DFT results

[PBEsol on HSE06 geometries] monoclinic ZrO2 (space group P21/c), interstitial O, charge -1, spin 1/2, about C1 symmetry, nucleus: Zr with 8 O at 2.08 to 2.33 Å, 2.11 Å from the atom with the most spin (remark: this charge is never the stable one; the isotropic part is numerically unsure by about 3 MHz; the isotropic part lacks core polarization): ⁹¹Zr isotropic hyperfine coupling constant = 12.0 MHz